Calculated properties

At the LDA level, the (001) surface of AgCuO2 (space group P21/c) (9.6 Å film) (remark: doubtful: it includes the strain energy of another functional's geometry) shows a surface energy of 0.94 J/m2.

According to HSE06, the Ta2WMo8 (001) surface (space group C2/m, #12) (film thickness 6.8 Å) (remark: doubtful: it includes the strain energy of another functional's geometry) has a surface energy of 3.65 J/m2.

According to HISS, the LaIr2GaGe (100) surface (space group P4/nmm, #129) (film thickness 12.6 Å) (remark: doubtful: it includes the strain energy of another functional's geometry) has a surface energy of 1.49 J/m2.

According to N12, the ordered Mg0.25Zn0.75Rh (11-20) surface (space group R-3m, #166) (film thickness 6.4 Å) (remark: doubtful: it includes the strain energy of another functional's geometry) has a surface energy of 1.84 J/m2.

At the EAM (force field) level, the PtAu2 (11-20) surface (space group P-3m1, #164) (film thickness 5.7 Å) shows a surface energy of 0.75 J/m2.

According to GAM, the Nb2VMo (110) surface (space group Fm-3m, #225) (film thickness 11.2 Å) (remark: doubtful: it includes the strain energy of another functional's geometry) has a surface energy of 2.82 J/m2.

At the WC level, the (10-10) surface of CaCu2Si (space group P63/mmc) (7.0 Å film) (remark: doubtful: it includes the strain energy of another functional's geometry) shows a surface energy of 1.63 J/m2.

According to PET-OMAD-S (machine-learned potential), the LaPt2Ge (100) surface (space group Pnma, #62) (film thickness 7.6 Å) has a surface energy of 1.23 J/m2.

According to MACE-MPA-0 (machine-learned potential), the Ni2AuSn2Sb2 (10-11) surface (space group R-3m, #166) (film thickness 11.0 Å) has a surface energy of 0.44 J/m2.

At the TM level, the (010) surface of Ag2CdSiS3Te (space group Cm) (3.9 Å film) (remark: doubtful: it includes the strain energy of another functional's geometry) shows a surface energy of 0.40 J/m2.

At the SevenNet-0 (machine-learned potential) level, the SrTeF6 (010) surface (space group C2/m, #12) (film thickness 9.5 Å) shows a surface energy of 0.38 J/m2.

According to LDA, the ordered LiBr0.5I0.5 (010) surface (space group Cm, #8) (film thickness 6.5 Å) (remark: doubtful: it includes the strain energy of another functional's geometry) has a surface energy of 0.26 J/m2.

According to PBEsol, the zeta-Fe2N-type CV2 (001) surface (film thickness 12.5 Å) has a surface energy of 3.52 J/m2.

According to OFR2, the fergusonite yttrium tantalate (110) surface (space group C2/c, #15) (film thickness 9.5 Å) (remark: doubtful: it includes the strain energy of another functional's geometry) has a surface energy of 1.23 J/m2.

According to PBEsol, the Fe4Co (010) surface (space group Fmmm, #69) (film thickness 7.9 Å) has a surface energy of 2.81 J/m2.

At the HSE06 level, the (110) surface of MgPd2Cu (space group Fm-3m) (10.7 Å film) (remark: doubtful: it includes the strain energy of another functional's geometry) shows a surface energy of 1.31 J/m2.